Simulation summary

compound	symmetry	case	functional	remark	result
Si dangling bond (backed by two O and one Ge) near the interface of SiO2 on Ge(001)	-	1.1 Å into the amorphous SiO2 from interface 2, total charge 0, reaction: Si-H → bare Si + H in a nearby bond	HSE06 + transition-state theory with a kT/h prefactor	one path at one site in one model; a route with other bond changes is lower; this method missed its lab check	log10 of the zero-point-corrected forward rate per second (at 125 °C) -29.7; log10 of the zero-point-corrected forward rate per second (at 400 °C) -12.1; log10 of the zero-point-corrected reverse rate per second (at 125 °C) 1.3; log10 of the zero-point-corrected reverse rate per second (at 400 °C) 6.3
AlN(10-10), with one OH on each top Al and one H on each top N, after replacing 6.5 OH per nm² by F	-	surface area of 0.93 nm² per cell	r2SCAN+rVV10	the starting surface has a lower form	mean Bader charge (added F bonded to 1 Al) -0.88 e; mean F-Al bond length (added F bonded to 1 Al) 1.663 Å
Mo(110)/ZrN(001)/Mo(110) stack (bcc Mo, 4 atomic planes of rocksalt ZrN)	-	bottom-up layer order, 6:4:6 surface meshes in the common cell, largest strain 2%, in-plane misorientation of close-packed rows 11° between layers 1 and 2 and 11° between layers 2 and 3	r2SCAN	an idealized interface	net Bader charge per area of the lower Mo -1.2 e/nm²; net Bader charge per area of the ZrN 2.3 e/nm²; net Bader charge per area of the upper Mo -1.2 e/nm²
clean Ta(110)	-	ordered monolayer of the thiol C10H5F17S (R-SH → RS* + ½ H2, R = 1H,1H,2H,2H-perfluorodecyl), packing density 3.72 molecules/nm², 2 per supercell	rev-vdW-DF2	this kind of calculation missed its lab check; such tilts were far too large	mean tilt of the tails from the surface normal 18 degrees
a-InGaZnO (In:Ga:Zn = 1:3:6)	-	O atom (neighbours Ga at 1.83 Å (which has 4 O), Zn at 1.85 Å (3 O), Zn at 1.94 Å (3 O); 2.5 Å from the defect) at an O vacancy holding one H (charge +1; as H on metal; the missing O was bonded to 2 Ga and 1 Zn; nearest metals Ga at 1.8 Å, Zn at 2.3 Å, Ga at 2.3 Å, Zn at 3.1 Å and Ga at 3.1 Å)	LAK on r2SCAN geometries	such values missed their lab check; a learned potential made the glass	quadrupole coupling C_Q of ¹⁷O 5.05 MHz; field-gradient asymmetry η 0.27
the C11b MoSi2(110) / 7.1 N atoms per nm² / C11b MoSi2(110) junction	-	listed from the bottom up, close-packed rows parallel	PBEsol + Landauer transport	the same calculation in r2SCAN missed its lab check on sharp joins of pure metals; an idealized interface; sensitive to the cell, as the crystal has few channels	specific resistance 14.6 fΩ m²; mean electron reflection probability 63.9 %; Landauer conductance per area 0.04367 ×10¹⁵ S/m²
ZrO2	Pca21	Cu on Zr's site, in the growth that favours it most, with chemical potentials relative to the elements of -0.47 eV for Cu and -8.99 eV for Zr	r2SCAN with HSE06 band edges	not checked against measurements	formation energy with Fermi level at valence band top (charge +4) -0.13 eV; formation energy with Fermi level at valence band top (charge +3) 0.51 eV; formation energy with Fermi level at valence band top (charge +2) 1.53 eV; formation energy with Fermi level at valence band top (charge +1) 2.20 eV; formation energy with Fermi level at valence band top (charge 0) 3.53 eV; formation energy with Fermi level at valence band top (charge -1) 4.50 eV
two-atom system of uncharged Sc and Nb in free space	-	Nb → Sc (at rest), vs. E_lab, classical scattering on the repulsive part of V(r), lowest state found	scalar-relativistic r2SCAN	not checked against measurements	nuclear stopping cross section (at 307 eV) 525 eV Å²; nuclear stopping cross section (at 920 eV) 984 eV Å²; nuclear stopping cross section (at 3067 eV) 1760 eV Å²; nuclear stopping cross section (at 9200 eV) 2600 eV Å²